Simulation summary

polar o-phase (Pca21) HfO2 (100) film with 6 layers of metal ions and vacuum on both sides, polar axis c, 1×2 cell, bare, doped with 2 Sm for Hf and 1 O vacancy per 51 Å² cell, dopants in the middle layers by LDA on r2SCAN+rVV10 geometries (remark: not checked against measurements; the doped film is only metastable; includes a rearrangement of a face) => ΔE_sol for host + bixbyite Sm2O3 → Sm-doped host + monoclinic HfO2 0.742 eV per Sm, abs. change in face-to-face E_vac offset (doped vs. undoped) 0.64 eV
polar o-phase (Pca21) Hf0.5Zr0.5O2 (001) film with 6 layers of metal ions and vacuum on both sides, polar axis c, Hf and Zr in alternate planes, 1×2 cell, with 2 × (OH⁻ added on the positive face and H⁺ added on the negative face), doped with 2 Sm for Hf and 1 O vacancy per 53 Å² cell, dopants in the outermost cation layer at the polarization's negative face by r2SCAN+rVV10 (remark: not checked against measurements; includes a lasting rearrangement of the host) => ΔE_sol for host + bixbyite Sm2O3 → Sm-doped host + monoclinic HfO2 -0.538 eV per Sm